Formula  Symmetry  Case  Theory  Density of states within about 0.4 eV of the Fermi energy [states/eV per atom]
Ta2CrCo3  R-3m  Ni substituting for Co, 1 in 12  mBEEF  1.149
La2Ir5B4  Fmmm, #69  neutral Va_Ir defect (site 1 of 3), cell size N_atoms = 33  optB86b-vdW  0.280
Sc3N2  R-3m, #166  -  r²SCAN  0.565
Sc5AsSe4  Immm, #71  neutral Va_Se defect (site 1 of 2), cell size N_atoms = 30  LDA  0.590
CaYAgCu  F-43m  neutral Ca-on-Y antisite, 32-atom cell  PBEsol  0.686
Ca4AuBi3  P4/mmm, #123  Hg_Au defect, 1 out of 4  HISS  0.246
Mg5In6Al  Immm, #71  neutral Mg_In defect (next to 1 Al, 4 In and 7 Mg), cell size N_atoms = 36  PBEsol  0.402
CaAg4P2  Cmmm, #65  neutral Va_Ag defect (12-fold site), cell size N_atoms = 35  r²SCAN  0.242
Co2AlSi2  P-3m1, #164  Mo_Co defect, 1 out of 12  PBEsol  0.410
Au4Sn3  I-43d  Sb substituting for Sn, 1 in 12  PBEsol+D3(BJ)  0.368
Mo2VReS8  Cm, #8  Sb_S defect (site 6 of 8), 1 out of 16  HSE06+D3(BJ)  0.124
La2Ru5Si4  Fmmm, #69  Au_Ru defect (site 2 of 3), Au doping level: 5%  HSE06  0.238